First-principles data

formula; space group; case; method; remark; result
tetragonal ZrO₂; -; H hopping between interstitial positions, singly negative; RPA+ on r2SCAN's orbitals; this method missed its lab check; barrier to long-range migration in 3D 1.15 eV
orthorhombic Si₂N₂O; -; F hopping between interstitial positions, singly negative; RPA+ on r2SCAN's orbitals; this method missed its lab check; E_mig for diffusion along [0 0 1] 1.00 eV
TaN; P-6m2; Ga migration by the vacancy mechanism, WC-type, on Ta's site, paired with a vacancy of Ta; DFT-r2SCAN; -; "migration energy in the (0 0 1) plane 3.28 eV; highest saddle-point energy for solute jumps 0.76 eV; upper bound on the 3D migration barrier 4.24 eV"
hexagonal La₂O₃; -; N hopping between interstitial positions, triply negative; DFT-r2SCAN; this method missed its lab check; diffusion barrier in the (0 0 1) plane 1.14 eV
rhombohedral GaInZnO₄; R3m; V_Zn migration, ion charge: 2, path: the easiest; r2SCAN on a learned potential's paths; -; migration barrier Em 1.12 eV
GaN; -; Al hopping between interstitial positions, triply positive; DFT-r2SCAN; -; "migration energy in the (0 0 1) plane 1.22 eV; upper bound on the 3D migration barrier 1.51 eV"
polar orthorhombic HfO₂; -; diffusion of O-site F via O vacancies, triply positive; RPA+ on r2SCAN's orbitals; "The guest and the vacancy have formal charges of one sign, so they may repel, and be kept together only by the definition; this method missed its lab check"; E_mig for diffusion along [0 0 1] 0.63 eV
tetragonal TiSrO₃; -; F hopping between interstitial positions, singly positive; DFT-HSE06; "r2SCAN's barrier changed by +0.56 eV from the smaller supercell to the larger, so it may not be converged in the cell's size; At the highest saddle the closed shell isn't the lowest electronic state"; E_mig for 3D diffusion 2.56 eV
anatase TiO₂; -; F hopping between interstitial positions, singly negative; DFT-r2SCAN; -; E_mig for 3D diffusion 0.16 eV
ZnTe; -; Ca hopping between interstitial positions, doubly positive; RPA+ on HSE06's orbitals; this method missed its lab check; barrier to long-range migration in 3D 1.37 eV
rutile GeO₂; -; H hopping between interstitial positions, singly positive; DFT-r2SCAN; this method missed its lab check; E_mig for diffusion along [0 0 1] 0.71 eV
4H-SiC; -; Ge hopping between interstitial positions, doubly positive; RPA+ on HSE06's orbitals; this method missed its lab check; diffusion barrier in the (0 0 1) plane 2.06 eV
zinc-blende BN; -; Cu hopping between interstitial positions, singly positive; DFT-HSE06; this method missed its lab check; barrier to long-range migration in 3D 0.45 eV
fluorite-type CaF₂; -; O hopping between interstitial positions, net charge 0; DFT-HSE06; -; E_mig for 3D diffusion 0.49 eV
corundum Al₂O₃; -; diffusion of O-site N via O vacancies, singly negative; DFT-r2SCAN; At the highest saddle the closed shell isn't the lowest electronic state; "E_mig for 3D diffusion 5.17 eV; highest saddle-point energy for solute jumps 4.58 eV"
bixbyite In₂O₃; -; Cu hopping between interstitial positions, doubly positive, unpaired electrons: 1; DFT-r2SCAN; this method missed its lab check; barrier to long-range migration in 3D 0.34 eV